Computed values

DFT (LDA) predicts that ordered InBiS0.5Se0.5Te2 in Cm (remark: doubtful: it includes the strain energy of another functional's geometry) has an enthalpy of mixing ΔH_mix from the Cm end members In4SSeTe4 and Bi4SSeTe4 of 14.20 meV/atom.

DFT (LDA) gives InBi3SSeTe4 in Cm an enthalpy of mixing ΔH_mix from the Cm end members In4SSeTe4 and Bi4SSeTe4 of 18.24 meV/atom.